Ti3PtC2 [P63/mmc] by DFT (r2SCAN) => wavelength of the dip in reflectivity 440 nm, minimum reflectance of the dip 42 %
TiNb2Ir5 [Pbam] by DFT (r2SCAN) => wavelength of the dip in reflectivity 560 nm, minimum reflectance of the dip 57 %
Mg3Au4Ga2 [C2/m] by DFT (r2SCAN) => wavelength of the dip in reflectivity 530 nm, minimum reflectance of the dip 60 %
Y2Zn6Sn3 [P-62m] by DFT (r2SCAN) => wavelength of the dip in reflectivity 410 nm, minimum reflectance of the dip 61 %
ordered SrNi2Sb0.5As1.5 [P-4m2] by DFT (r2SCAN) => wavelength of the dip in reflectivity 480 nm, minimum reflectance of the dip 26 %
Hf2GeSb [R3m] by DFT (r2SCAN) => wavelength of the dip in reflectivity 460 nm, minimum reflectance of the dip 43 %
LaZr2Ga2 [I4/mmm] by DFT (r2SCAN) => wavelength of the dip in reflectivity 660 nm, minimum reflectance of the dip 42 %
CrCl2F4 [C2/m] by r²SCAN+rVV10 => wavelength of the dip in reflectivity 520 nm, minimum reflectance of the dip 11 %
CaNi2P4 [I4/mmm] by DFT (r2SCAN) => wavelength of the dip in reflectivity 670 nm, minimum reflectance of the dip 38 %
Ca2Pt2Au [Immm] by DFT (r2SCAN) => wavelength of the dip in reflectivity 460 nm, minimum reflectance of the dip 38 %
YCuGa5 [P4/mmm] by DFT (r2SCAN) => wavelength of the dip in reflectivity 620 nm, minimum reflectance of the dip 66 %
Ti5Mn4Ag [P4/mmm] by DFT (r2SCAN) => wavelength of the dip in reflectivity 670 nm, minimum reflectance of the dip 50 %